DFT results

According to r²SCAN, zinc acetylide (ZnC2) (space group P-6m2) (wavelength: 633, thickness: 10) has a chroma of 21, a solar absorption efficiency of a flat surface of 51 %, a visible light transmission (VLT) at 10 nm film thickness of 56 %, a width of the energy window where the principal components of Re ε differ in sign of 1.19 eV and a ΔR between polarizations at 633 nm of 5 points. According to r²SCAN, cadmium phosphorus triselenide (Cd2P2Se6) (space group R-3) has a largest principal effective mass of holes of 17.21 m₀, an energy separation to the next band at the valence band maximum of 0.37 eV, a minimum CB to CB+1 separation ΔE_min around the CBM of 0.69 eV, a smallest energy separation to the next band among states near the valence band maximum of 0.12 eV and an avg. in-plane mh* from r2SCAN of 0.84 m₀.